Calculations on a tantalum-for-aluminum substitution in α-Al2O3 (R-3c, rhombohedral) (neutral charge state, spin magnetic moment 2 μB) with HSE06 hybrid DFT (remark: the force constants are rough) yield a Ta self-force constant along the softest principal axis of 29.2 eV/Å², an on-site force constant of Ta along the intermediate principal axis of 33.8 eV/Å² and a maximum principal value of the onsite force-constant tensor Φii of the tantalum atom of 34.2 eV/Å².